Within optB86b-vdW, Nb₄Rh₄As₃P in Pm (remark: doubtful: it includes the strain energy of another functional's geometry) is found to have an alloy formation enthalpy from the Pnma parent compounds NbRhP and NbRhAs of 1.151 meV atom⁻¹.